Calculations on a free-standing 2.94 nm thick (0001) film of Ta2N in P-3m1 (18 atomic layers, both faces Ta-terminated and cut 1.26 Å above the next N layer, 300 K, current along [1-100]) with PBEsol on rescaled r2SCAN geometries (remark: not checked against measurements) yield a ballistic Landauer conductance per width of 21.3 G₀/nm, a G_ballistic/A of 0.563 ×10¹⁵ S/m², a Sharvin conductance per unit area relative to the bulk value of 0.808 and a (σ/τ)/(σ/τ)_bulk at equal constant τ of 0.615. With PBEsol + non-self-consistent spin-orbit coupling on rescaled r2SCAN geometries, we obtain for a free-standing 1.5 nm thick (100) film of Nb3Al in No. 223 (11-atomic-layer film at 300 K, mixed Al–Nb termination at each surface, current flow along the less conducting <100> direction in the film plane) (remark: not checked against measurements; functionals differ widely on its moments) a ballistic Landauer conductance per width of 7.47 G₀/nm, a G_ballistic/A of 0.390 ×10¹⁵ S/m², a Sharvin conductance per unit area relative to the bulk value of 0.432 and a (σ/τ)/(σ/τ)_bulk at equal constant τ of 0.238.